compound	symmetry	case	theory	remark	relative energy E_rel (reference: C2/m ordering) [meV per atom]
Pb2STe	Cm	-	DFT-PBEsol	-	-7.460
Co2Cu2Ni	P-1	P-1 order with 61% unlike pairs	optPBE-vdW	doubtful: it includes the strain energy of another functional's geometry	-2.157